Simulation summary

Calculations on an In atom (bonded to 6 O; 3.61 Å from the defect) at interstitial H (charge -1; as a hydroxyl; nearest metals Ga at 2.4 Å, In at 2.7 Å, Ga at 2.8 Å, Ga at 3.0 Å and Ga at 3.0 Å) in amorphous In-Ga-Zn-O (In:Ga:Zn = 3:2:1) with r2SCAN (remark: such values missed their lab check, which had only other elements; a learned potential made the glass; metals trap two of the electrons, and in HSE06 such forms are almost never as stable as charge +1) yield a ¹¹⁵In quadrupolar coupling constant C_Q of -286 MHz and an asymmetry ηQ of the quadrupole coupling tensor of 0.25.
With HSE06 on r2SCAN geometries, we obtain for an In atom (bonded to 5 O; 3.89 Å from the defect) at an O vacancy (charge 0; the missing O was bonded to 3 In and 1 Zn; nearest metals In at 2.1 Å, Zn at 2.1 Å, In at 2.1 Å, In at 2.4 Å and In at 3.8 Å) in amorphous In-Zn oxide (In:Zn = 5:1) (remark: such values missed their lab check, which had only other elements; a learned potential made the glass; it may ionize in a larger cell) a ¹¹⁵In quadrupolar coupling constant C_Q of 157 MHz.
Calculations on an In atom (bonded to 6 O at 2.14 to 2.35 Å) in amorphous In-Ga oxide (In:Ga = 2:1) (defect-free, quenched sample 8) with r2SCAN with semicore states (remark: such values missed their lab check, which had only other elements; a learned potential made the glass; the sign means little, as η is near 1) yield a ¹¹⁵In quadrupolar coupling constant C_Q of 195 MHz.
With HSE06 on r2SCAN geometries, we obtain for an In atom (bonded to 6 O; 2.44 Å from the defect) at interstitial H (charge -1; as a hydroxyl; nearest metals In at 2.4 Å, In at 2.5 Å, In at 2.6 Å, Zn at 2.6 Å and In at 2.9 Å) in amorphous In-Zn mixed oxide with a molar In-to-Zn ratio of 2:1 (remark: such values missed their lab check, which had only other elements; a learned potential made the glass; the structure isn't a minimum in HSE06; it may ionize in a larger cell; metals trap two of the electrons, and in HSE06 such forms are almost never as stable as charge +1; includes a lasting rearrangement of the glass) a ¹¹⁵In quadrupolar coupling constant C_Q of -94 MHz.